First-principles data

heavily doped β-Ga₂O₃ (C2/m) in which Ta occupies 1.67% of the Ga positions (N_Ta = 6.3×10²⁰ cm⁻³), periodic array of neutral dopants, site beside 6 O, at the undoped r2SCAN lattice, no spin-orbit coupling / TASK on r²SCAN geometries (remark: not checked against measurements) / calculated mean energy of the majority-spin Ta d level in the gap (above the valence band edge): 3.60 eV / calculated bottom of the majority-spin Ta d level in the gap (above the valence band edge): 3.59 eV / calculated top of the majority-spin Ta d level in the gap (above the valence band edge): 3.60 eV / filling of the majority-spin Ta d level in the gap: 100 % / share on Ta of the majority-spin Ta d level in the gap: 78 %